Calculated properties

We ran RPBE ΔSCF on r2SCAN+rVV10 geometries on a surface Ir atom (bonded to 9 Ir, and to C and 2 Co of the adsorbate; level with the adsorbate-free surface's top heavy atom) beside reacted dicobalt hexacarbonyl tert-butylacetylene (split into C10H9Co2O4 (on Ir), 2 × CO (on Ir) and H (on Ir)) on bare Ir(111) (coverage 0.63 per nm²) (remark: its lab check passed, but had no case like this; other products may be lower) and found that its core-level Ir 4f7/2 binding energy (from the Fermi level, calibrated to one measured line) is 60.84 eV and its core-level Ir 4f7/2 binding-energy shift (relative to the substrate's own line) is 0.03 eV.